r2SCAN-D4//ωB97X-D3(BJ) gives the gas-phase dissociative ionization e⁻ + Si(tBu)F2 → SiF2 + tBu⁺ + 2 e⁻ (remark: not checked against measurements) a 0 K thermochemical threshold energy of 8.25 eV.